Calculated properties

Compound & Symmetry & Case & Functional & Remark & Net spin moment of the cell [μB] & Largest spin moment on one atom [μB] \\
\hline
orthorhombic Ga1 In1 S2 & Pmn2_1 & neutral indium vacancy, 32-atom supercell & DFT (PBEsol) & doubtful & 0.207 & 0.028 \\
orthorhombic Mg1 O6 Ta2 & Pmn2_1 & neutral tantalum vacancy, 36-atom supercell & DFT (PBEsol) & - & 5 & 0.850 \\
phoenicochroite (CrPb2O5) & - & neutral oxygen vacancy (site 3 of 4), 32-atom supercell & r2SCAN meta-GGA & - & 2 & 0.767 \\
rhombohedral As2 O8 Sr3 & R-3m & tin substitutional on arsenic, on 1 of 4 sublattice sites & RPBE & - & 1 & 0.269 \\
wadsleyite (Mg2SiO4) & Imma & Cu substituting for Mg (site 1 of 3), 1 in 8 & PBE+U+D3(BJ) & - & 1 & 0.718 \\
monoclinic Ge3 Si4 Sn1 & Pm & neutral germanium vacancy (site 1 of 3), (100) biaxial strain ε = +0.75% (indexed on the ordered crystal's axes), 32 atoms per cell & DFT (PBEsol) & - & 0.001 & 0.000 \\
orthorhombic Hf1 O8 Ti3 & Cmmm & nitrogen substitutional on oxygen (site 2 of 3), 12.5% N doping & DFT (PBE) & - & 1 & 0.469 \\
NaAlI4 & Pnma & neutral I vacancy (site 1 of 3), 24-atom cell & mBJ & - & 1 & 0.193 \\
LuScSi2O7 & C2 & N substituting for O (site 4 of 4), 1 in 21 & DFT (PBE) & - & 1 & 0.497 \\
triclinic Hf3 S7 Se1 Zr1 & P1 & niobium substitutional on hafnium (site 2 of 3), on 1 of 6 sublattice sites & DFT (PBEsol) & doubtful & 0.967 & 0.521 \\
trigonal Mo1 Se4 W1 & P-3m1 & bismuth substitutional on selenium (site 2 of 4), 12.5% Bi doping & HSE06 hybrid DFT & doubtful & 0.167 & 0.057 \\
MgCdIn4S8 & F-43m & Zn substituting for In, 12.5% Zn & DFT (PBE) & - & 0.994 & 0.091 \\